Computed values

Ga-Zn-O in the amorphous phase (Ga:Zn at. ratio 1:5), Zn atom (bonded to 5 O; to 4 O without the defect; 2.31 Å from the defect) at interstitial H (charge -1; as a hydroxyl; nearest metals Zn at 2.3 Å, Zn at 2.3 Å, Ga at 2.4 Å, Zn at 2.4 Å and Zn at 2.6 Å) / r2SCAN (remark: such values missed their lab check; a learned potential made the glass; it may ionize in a larger cell; metals trap two of the electrons, and in HSE06 such forms are almost never as stable as charge +1) / quadrupole coupling C_Q of ⁶⁷Zn: -20.2 MHz / field-gradient asymmetry η: 0.75